Computed values

At the r²SCAN level, O substituting for S (4-fold site) in Mo3S4 (space group R-3) (1 in 16) shows a lattice constant a of 9.260 Å, a lattice constant c of 10.82 Å, a mean distance from the doped site to its 4 nearest neighbours of 2.165 Å and a change in volume per atom of -2.097 %.
According to r2SCAN+rVV10, an As_Se center (site 3 of 4) in orthorhombic Ta3ReSe8 (space group Imm2) (6.25% As) has a lattice constant a of 3.404 Å, a lattice constant b of 25.76 Å, a lattice constant c of 5.881 Å, a mean distance from the doped site to its 3 nearest neighbours of 2.559 Å and a change in volume per atom of -0.342 %.